compound & space group & case & functional & remark & approximate percentage of the projected density of states at EF on Al atoms [%] & approximate percentage of the projected density of states at EF on Ni atoms [%] & approximate percentage of the projected density of states at EF on O atoms [%] \\
\hline
Ni2Al3 & #164 & randomly located oxygen interstitial defects (O_i), 3.0 per 100 lattice sites, begun near sites of Ni, with those atoms pushed between the sites instead & r2SCAN on PBEsol geometries & not fully relaxed & 14 & 84 & 1 \\